Calculated properties

crystal & space group & system & method & remark & result \\
\hline
antiperovskite Ni$_{3}$InN & - & Cd substitutional on In ($\mathrm{Cd_{In}}$), sublattice concentration 1/8 & hybrid DFT (HSE06) & - & electronic density of states near the Fermi level (within about 0.4 eV) 0.239 states/eV per atom \\
tetragonal scandium monotelluride & P4/nmm & neutral Te vacancy ($\mathrm{V_{Te}}$), simulation box of 32 atoms & HISS & - & electronic density of states near the Fermi level (within about 0.4 eV) 0.484 states/eV per atom \\
rhombohedral Hf$_{8}$C$_{4}$N & R$\bar{3}$m & Si substitutional on C ($\mathrm{Si_{C}}$) (site 1 of 2), sublattice concentration 1/8 & DFT (r2SCAN) & - & lattice parameter a 6.651 angstrom; lattice constant c 15.90 angstrom; mean dopant–neighbour distance over the 6 closest atoms 2.486 angstrom; relative variation of the volume per atom 4.196 % \\
rhombohedral In$_{5}$Ga$_{3}$NAs$_{7}$ & R3 & - & PET-OMat-S (machine-learned potential) & - & V/N 23.4 Å^3/atom \\
rhombohedral Zn$_{7}$S$_{3}$Se$_{4}$ & R3m & Cl substitutional on Se ($\mathrm{Cl_{Se}}$) (site 2 of 4), sublattice concentration 1/12 & DFT (r2SCAN) & - & calculated widest band gap in the vicinity of the Fermi level 1.716 eV; calculated E$_{gap}$ (HOMO-LUMO) 0.000 eV \\
tetragonal SrMg$_{2}$Rh$_{2}$(100) surface & P4/mbm & t$_{film}$ = 7.8 Å & HISS & doubtful: it includes the strain energy of another functional's geometry & specific surface energy 1.33 J/m² \\
hexagonal LaAg$_{3}$Zn$_{2}$(10$\bar{1}$0) surface & P6$_{3}$/mmc & t$_{film}$ = 11.8 Å & hybrid DFT (HSE06) & - & workfunction 3.77 eV \\
orthorhombic antimony sulfobromide & Pnma & neutral Sb on the S site ($\mathrm{Sb_{S}}$), 24 atoms per supercell, pure elements as reference & r2SCAN+D3(BJ) & - & defect formation enthalpy ΔH$_{f}$ 2.13 eV \\
BaPbHfNbO6 & F-43m & - & DFT (r2SCAN) & - & V/N 13.9 Å^3/atom \\
orthorhombic Al$_{2}$BP$_{3}$(100) surface & Imm2 & t$_{film}$ = 9.0 Å & DFT (r2SCAN) & - & calculated E$_{g}$ 1.16 eV \\
tetragonal Nb$_{4}$Pt$_{5}$Sn$_{5}$ & I$\bar{4}$ & neutral Pt vacancy ($\mathrm{V_{Pt}}$) (8-fold site), simulation box of 28 atoms & DFT (r2SCAN) & - & calculated widest band gap in the vicinity of the Fermi level 0.717 eV; calculated E$_{gap}$ (HOMO-LUMO) 0.717 eV \\
hexagonal Ta$_{5}$CN$_{4}$ & P$\bar{6}$m2 & - & hybrid DFT (HSE06) & - & electronic density of states near the Fermi level (within about 0.4 eV) 0.214 states/eV per atom; VRH shear modulus G 260.4 GPa; Young's modulus (Voigt–Reuss–Hill average) 628.5 GPa; elastic tensor component C$_{11}$ 696.3 GPa; elastic tensor component C$_{12}$ 197.3 GPa; elastic tensor component C$_{13}$ 133.3 GPa \\
tetragonal Au$_{2}$AgIn$_{2}$Sn & P$\bar{4}$m2 & Ge substitutional on Sn ($\mathrm{Ge_{Sn}}$), sublattice concentration 1/4 & vdW-DF2 & - & electronic density of states near the Fermi level (within about 0.4 eV) 0.354 states/eV per atom \\
SrInP & - & (100)-oriented slab, with a thickness of about 7 Å, orientation given in the ordered crystal's own axes & BEEF-vdW & - & workfunction 3.90 eV \\
Au$_{4}$Cu$_{2}$Zn$_{3}$ & - & (001)-oriented slab, ~12 Å thick, indexed on the ordered crystal's axes, outermost Au replaced by Cd & DFT (r2SCAN) & - & workfunction 4.20 eV \\
monoclinic PbSn$_{4}$Se$_{5}$(100) surface & C2/m & t$_{film}$ = 6.1 Å & MACE-MPA-0 (machine-learned potential) & doubtful: the cells may differ in a second way, such as a distortion that only some of them made, so their differences needn't come from the stated change & specific surface energy 0.28 J/m² \\
hexagonal MoAl$_{5}$ & P6$_{3}$22 & Ir substitutional on Al ($\mathrm{Ir_{Al}}$) (site 2 of 3), sublattice concentration 1/40 & DFT (r2SCAN) & - & electronic density of states near the Fermi level (within about 0.4 eV) 0.272 states/eV per atom \\
LaPdGa2Si & Imm2 & (100) surface, 8.4 Å film & v2-sregTM & - & calculated E$_{g}$ 0.00 eV \\
rhombohedral Pt$_{3}$Ag$_{2}$ & R$\bar{3}$m & - & EAM (force field) & - & elastic tensor component C$_{44}$ 41.04 GPa; VRH Poisson's ratio 0.371; longitudinal sound speed in the polycrystalline material 3.874 km s⁻¹; shear sound speed (polycrystalline) 1.755 km s⁻¹; θ$_{D}$^el 237.2 K \\
tetragonal La$_{4}$Sc(101) surface & I4/mmm & t$_{film}$ = 3.6 Å & DFT (r2SCAN) & - & mean NN distance 3.439 angstrom; height difference between the highest and lowest nuclei in the film 2.587 angstrom; shortest nearest-neighbor distance 3.337 angstrom \\
Na2LiWO3F3 & R3 & - & PET-MAD-S 1.6 (machine-learned potential) & - & VRH shear modulus G 28.00 GPa; Young's modulus (Voigt–Reuss–Hill average) 71.62 GPa; elastic tensor component C$_{11}$ 93.30 GPa; elastic tensor component C$_{12}$ 32.52 GPa; elastic tensor component C$_{13}$ 35.46 GPa; elastic tensor component C$_{33}$ 92.20 GPa \\
orthorhombic PdNiPtSi$_{2}$ & Pmc2$_{1}$ & - & DFT (r2SCAN) & - & V/N 13.2 Å^3/atom \\
ZrTi2Nb2N5 & I4mm & As substituting for N (next to 5 Ti and 1 Zr), 1 in 25 & DFT (PBEsol) & - & substitution energy E$_{sub}$ 4.28 eV \\
tetragonal ordered In$_{0.8}$Ga$_{0.2}$As & I4/m & - & SCAN+rVV10 & - & electronic density of states near the Fermi level (within about 0.4 eV) 0.490 states/eV per atom \\
orthorhombic IrNi$_{5}$(010) surface & Amm2 & t$_{film}$ = 7.6 Å & DFT (PBEsol) & - & net spin moment 0.60 μB/atom \\
Y2PdAuAl4 & Amm2 & - & DFT (PBEsol) & without LO-TO splitting & top zone-centre optical mode 363 cm^-1 \\
rhombohedral Ca$_{2}$Ir$_{3}$O$_{8}$ & R$\bar{3}$m & neutral Ir vacancy ($\mathrm{V_{Ir}}$), 26 atoms per supercell, pure elements as reference & DFT (PBEsol) & - & defect formation enthalpy ΔH$_{f}$ 2.48 eV \\
rhombohedral Sc$_{8}$AsP$_{3}$Se$_{4}$ & R$\bar{3}$m & - & DFT (PBEsol) & - & formation energy -1.68 eV atom⁻¹ \\
monoclinic Cd$_{5}$HgS$_{3}$Se$_{3}$ & Cm & - & DFT (PBEsol) & - & effective mass of electrons 0.06 m₀ \\
trigonal ZrNb$_{3}$Al$_{2}$C$_{2}$ & P3m1 & - & DFT (PBEsol) & - & V/N 14.9 Å^3/atom \\
monoclinic Cu$_{2}$ZnSiS$_{2}$Se$_{2}$ & C2 & I substitutional on S ($\mathrm{I_{S}}$), sublattice concentration 1/8 & r2SCAN50 & - & calculated E$_{gap}$ (HOMO-LUMO) 3.145 eV; net spin magnetisation per cell 1 μ_B; maximum atom-resolved spin moment 0.272 μ_B \\
orthorhombic LaO$_{2}$(010) surface & Immm & t$_{film}$ = 13.2 Å & BLYP & doubtful: it includes the strain energy of another functional's geometry & specific surface energy 0.52 J/m² \\